PBE0-D3(BJ)//ωB97X-D3(BJ) run on gas-phase protolysis Ni(CH2CHCH2)Cp + HN(CH3)2 → Ni(N(CH3)2)Cp + CH3CHCH2 (remark: the same calculation in ωB97M-V missed its lab check on transition metals' reaction enthalpies) finished: enthalpy of reaction at 298 K = 34.0 kJ/mol